Simulation summary

DFT (r2SCAN) run on tin ditelluride in P-3m1 finished: magnetic moment = 0.00 Bohr magnetons per atom